- organosilicate glass (SiCOH) with CH2 as a quarter of its bridges (modelled as Si32C16O48H32), one HF molecule: r²SCAN+rVV10 (remark: not checked against measurements; the glass is a bond-switching model) median permeation barrier over 5 cells (highest point on the lowest-barrier path through the glass, relative to the free gas) -0.16 eV, permeation barrier height ΔE‡ + ΔZPE (highest point of the easiest path through the glass minus the free gas, median of 5 cells) -0.11 eV, activation energy for diffusion, from the most stable site to the top of the easiest path through the glass (median of 5 cells) 0.44 eV, ZPE-corrected Ea for diffusion (energy maximum on the lowest-barrier route through the amorphous solid, relative to the deepest site, median of 5 cells) 0.41 eV
- glassy Si2N2O, reaction Si-N + NH3 → Si-NH2 + H-N of one molecule with one Si-N bond, at one 1.72 Å bond picked as typical, with the attacked Si bonded to 4 N, and the leaving N to 3 Si at angles of 118° and 128° to the bond: r²SCAN on r²SCAN+rVV10 geometries (remark: the same calculation in r2SCAN+rVV10 missed its lab check on reaction energies; a learned potential made the glass; other bonds change too; the attacked bond doesn't fully break) energy of reaction from the separated gas molecule and glass, negative when energetically favored 1.68 eV
- Al(Me-amd)(C2H5)2(a) → Al(C2H5)2(a) + Me-amd(a) over Al3Sc(111) with Al/Sc termination, Me-amd: N,N'-dimethylacetamidinate: harmonic transition-state theory on optB88-vdW//rev-vdW-DF2 (remark: the same calculation in rev-vdW-DF2 missed its lab check on barriers) log10 kf(200 °C) in s⁻¹ 10.9, log10 kf(300 °C) in s⁻¹ 11.3, log10 kf(400 °C) in s⁻¹ 11.6, log₁₀(k_−1/s⁻¹), reverse step, per site with θ = 1 for each reacting adsorbate, T = 300 °C 8.3, log10 of the probability of reaction per surface impingement from the gas at 300 °C 0.0
- NiSi2 (Fm-3m), free-standing 0.61 nm diameter [100] nanowire, 12 atoms per repeat, as Ni4Si8: PBEsol on rescaled r²SCAN geometries (remark: this method missed its lab check on elements' work functions; partly reconstructed from the ideal cut; run without spin, though it may be magnetic) work function 4.81 eV
- reactant complex of the gas-phase oxidative addition Ir(acac)(CO) + CH3OH → IrH(CH3O)(acac)(CO), singlet; acac: acetylacetonate: r²SCAN-D4//ωB97X-D3(BJ) (remark: not checked against measurements) ΔH(298 K) relative to separated reactants -137.6 kJ/mol
- amorphous InGaZnO4, O atom (bonded to 2 In, 1 Ga and 1 Zn; 3.34 Å from the defect) at interstitial H (charge -1; as a hydroxyl; nearest metals Zn at 2.3 Å, Ga at 2.4 Å, Zn at 2.6 Å, Ga at 2.7 Å and Zn at 2.7 Å): r2SCAN (remark: such values missed their lab check; a learned potential made the glass; the structure isn't a minimum in HSE06; it may ionize in a larger cell; metals trap two of the electrons, and in HSE06 such forms are almost never as stable as charge +1; includes a lasting rearrangement of the glass) ¹⁷O quadrupole coupling constant (C_Q) 3.74 MHz, electric field gradient asymmetry parameter 0.80
- amorphous Al2O3 surface with an OH density of 7.2 nm⁻², reaction O-H* + PH2(tBu) → O-PH2* + isobutane (PH2(tBu) = (tert-butyl)phosphine), 1.11 nm² cell, gas at 10 Pa: transition-state theory on r²SCAN+rVV10 (remark: this method missed its lab check on sticking probabilities; one patch of a glass that a learned potential made; other bonds change too; the slab has a lower form; with estimated vibrations) log₁₀ of the net reaction rate per surface site (s⁻¹) at 150 °C, side reactions ignored -24.1, log₁₀ of the net reaction rate per surface site (s⁻¹) at 250 °C, side reactions ignored -19.5, log₁₀ of the net reaction rate per surface site (s⁻¹) at 350 °C, side reactions ignored -16.3, log₁₀ of the net reaction rate per surface site (s⁻¹) at 450 °C, side reactions ignored -14.0
- clean Co(0001) surface, reaction [C5H7O2]* + MoO2Cl2 → Cl* + [C5H7O2]MoO2Cl* at a full inhibitor layer of acetylacetone (enol) (bound by Hacac → C5H7O2* + ½ H2; 2.7 per nm²), 1.47 nm² cell, gas at 10 Pa: transition-state theory on optB88-vdW//r²SCAN+rVV10 (remark: not checked against measurements; a structure isn't fully relaxed; from a constrained structure, not a true saddle; the adsorbed precursor is ionized, so this holds only at about one per cell; the product can fall back, so it assumes a further step that takes 1 s; with estimated vibrations) log₁₀ of the net reaction rate per surface site (s⁻¹) at 250 °C, side reactions ignored -10.4, log₁₀ of the net reaction rate per surface site (s⁻¹) at 400 °C, side reactions ignored -11.0, log₁₀ of the net reaction rate per surface site (s⁻¹) at 550 °C, side reactions ignored -11.4
- N on O's site near the interface of amorphous SiO2 on amorphous InGaZnO4 (model 2), 6.4 Å into the amorphous InGaZnO4 from interface 1: r2SCAN (remark: one site in one model; a metastable level in HSE06; the glass itself may hold the carrier; the same calculation in HSE06 missed its lab check) (0/-1) charge transition level above the VBM of amorphous InGaZnO4 0.48 eV
- O adatom on clean TiN(100), coverage 0.86 per nm²: r²SCAN+rVV10 (remark: a bond of the surface opens) net QTAIM charge of the adsorbate -0.96 e, adsorption-induced work function change 0.89 eV, magnitude of the net Hirshfeld spin moment on the adsorbate 0.00 Bohr magnetons
- CHCHCHCHCH adsorbed on Rh(111) precovered with 9.9 O per nm², 1.01 nm² cell: optB88-vdW//rev-vdW-DF2 (remark: the same calculation in rev-vdW-DF2 missed its lab check on clean surfaces; the layer rearranges into a higher form than its reference, and a lower one may exist; the search may have missed a lower arrangement of the layer) ΔE_form (ref. CH4(g) and H2(g)) 6.56 eV, coverage-induced change in adsorption energy from the clean surface (positive if weaker) 2.43 eV
- thermal atomic layer deposition of Ir on Ir(111) from IrF6 and SiH4, with IrF6 dosed first, doses: 10 Pa for 2 s then 100 Pa for 10 s, with 5 s purges: a mean-field microkinetic model on RPBE//rev-vdW-DF2 (worse than guessing on published processes) (remark: this model missed its lab check; some by-products' volatility is assumed; no growth of Ir; that may be false, as this functional puts deposition too far uphill) net growth per cycle (GPC) of Ir at 300 °C 0.10 atoms/nm²
- TiCp(OMe)3 adsorbed on bare Cu(111), coverage 1.14 per nm², intact: r²SCAN+rVV10 shortest bond length between an O atom of the adsorbate and an Cu atom of the surface 2.13 angstrom, largest change in titanium-oxygen bond length on adsorption 0.057 angstrom, largest change in carbon-oxygen bond length on adsorption 0.031 angstrom, largest change in titanium-carbon bond length on adsorption -0.031 angstrom
- gas-phase dissociation Ge(NHMe)(NEtMe)⁺ → Ge(NEtMe)⁺ + NHMe: ωB97M-V//ωB97X-D3(BJ) (remark: not checked against measurements) D(0 K) 2.02 eV
- wurtzite GaN(0001) film sandwiched between two Cu(111) electrodes under short-circuit boundary conditions, 8 cation planes thick, fcc Cu strained to fit the film, abrupt single-domain model: PBEsol on r²SCAN+rVV10 geometries (remark: not checked against measurements) through-thickness electric field in the film (positive along P, negative against it) 0.4 MV/cm
- diamond cubic Si (Fd-3m), H-Ag pair (H_i–Ag_Si), net spin 1 μB at charge +1 and 2 μB at charge 0: DD-r²SCAN (remark: the spin is unsure; such values missed their lab check) emission FWHM at 0 K for electron capture in charge state +1 0.09 eV
- reaction Ir(CH3C(O)CHC(CH2)O)* → Ir* + CH3C(O)CHC(CH2)O* on Si-terminated IrSi(011) (axes b < a < c): RPBE//rev-vdW-DF2 (remark: the surface itself rearranges; the barrier may be too low, as DFT didn't follow the whole path; DFT didn't follow the whole path) forward barrier Ea,fwd, referenced to the adsorbed reactant 0.85 eV
- amorphous SiO2 surface with an OH density of 4.1 nm⁻², WCl5 adsorbed on a full inhibitor layer of acetic acid (bound by AcOH + OH* → C2H3O2* + H2O; 3.4 per nm²), 1.45 nm² cell: HSE06-D3(BJ)//r²SCAN+rVV10 (remark: not checked against measurements; one patch of a glass that a learned potential made; the slab has a lower form) adsorption energy for molecular (undissociated) adsorption, negative if favourable -1.27 eV
- a free-standing (110) film of 6 cation layers cut from tetragonal (P42/nmc) ZrO2, indexed on a 3.6 × 3.6 × 5.2 Å cell, 2×1 cell, bare, held to its symmetry: r²SCAN on r²SCAN+rVV10 geometries (remark: not checked against measurements) total energy of the corresponding bulk phase relative to the bulk m-phase (P21/c) 79.8 meV per cation
- CH3OH on Ru(0001) in the presence of preadsorbed Cp (1.9 × 10¹⁴ cm⁻²), 1.59 nm² cell: optB88-vdW//rev-vdW-DF2 (remark: the same calculation in rev-vdW-DF2 missed its lab check on clean surfaces; the clean surface's cell may differ in width) coverage-induced change in adsorption energy from the clean surface (positive if weaker) 0.16 eV
- tetragonal Hf0.75Zr0.25O2 (P42/nmc) whose O sites are 3.12% vacant, uncompensated, stress-free, one quasi-random Hf24Zr8O62 cell: r2SCAN (remark: not checked against measurements) calculated band-gap energy (counting any defect levels) 1.21 eV
- a free-standing (001) film of 3 cation layers cut from polar orthorhombic (Pca21) Hf0.5Zr0.5O2, polar axis c, Hf and Zr in alternate planes, with 2 H2O taken up on each face and 1 × (H⁺ taken off on the positive face and H⁺ added on the negative face) per 26 Å² cell: HSE06 on r²SCAN+rVV10 geometries (remark: not checked against measurements; sensitive to the arrangement of H; the k-mesh can miss a band edge) ionization potential (IP) on the positive-polarization side 6.83 eV, ionization potential of the negatively polarized surface 6.32 eV, electron affinity χ of the positively poled surface 1.18 eV, P− surface electron affinity 0.67 eV, calculated band-gap energy (counting any surface states) 5.65 eV
- amorphous gallium zinc oxide with an atomic Ga:Zn ratio of 1:1, O atom (bonded to 1 Ga and 3 Zn; 2.39 Å from the defect) at an O vacancy (charge +2; the missing O was bonded to 2 Ga and 1 Zn; nearest metals Ga at 1.9 Å, Ga at 2.0 Å, Zn at 2.2 Å, Zn at 3.1 Å and Ga at 3.2 Å): LAK on r²SCAN geometries (remark: such values missed their lab check; a learned potential made the glass) ¹⁷O quadrupole coupling constant (C_Q) -3.26 MHz
- Ta2N (P-31m), O migration by the interstitial mechanism: r²SCAN+rVV10 on rescaled r²SCAN geometries (remark: not checked against measurements) activation energy for migration in the (001) plane neglecting zero-point energy 1.30 eV, diffusion barrier in the (001) plane with r2SCAN zero-point correction 1.28 eV